crystal; symmetry; method; result
Ni3ZrSi2; P6/mmm; r2SCAN; "unscreened Drude plasma energy 4.03 eV; lowest of the three principal unscreened plasma energies 2.93 eV; lowest bulk plasmon energy 19.42 eV; solar absorptance at zero transmittance 48 %; visible transmittance T_vis at a film thickness of 10 nm 30 %; spectral extent of optical hyperbolicity 0.00 eV"
Ga3PtNi4; Pmma; r2SCAN; "unscreened Drude plasma energy 4.14 eV; lowest of the three principal unscreened plasma energies 3.74 eV; lowest bulk plasmon energy 15.74 eV; plasmonic FOM (−Re ε/Im ε) at 633 nm 0.41; solar absorptance at zero transmittance 38 %; visible transmittance T_vis at a film thickness of 10 nm 29 %"